Computed values

* fluorinated monoclinic HfO2(001), with 7.6 bridging F per nm², recoil ejection of Hf from the surface, kick 25° from the outward normal at a random open azimuth to the Hf atom, which has 4 Hf-O and 2 Hf-F bonds to the surface and lies 1.13 Å below the highest atom, 1.06 nm² cell at 0 K: r2SCAN molecular dynamics (remark: not checked against measurements) estimated residual outward kinetic energy of HfFO₂ after escape, for a recoil energy of 39.57 eV 9.57 eV